Simulation summary

| Crystal | Space group | Case | Functional | Remark | Electron effective mass [m_e] |
|---|---|---|---|---|---|
| Al4S3Se3 | #10 | +1.5% [100] uniaxial strain | PBE+D3(BJ) | - | 0.29 |
| W3MoSe8 | #25 | +3.6% [010] uniaxial strain | PBE | doubtful | 0.78 |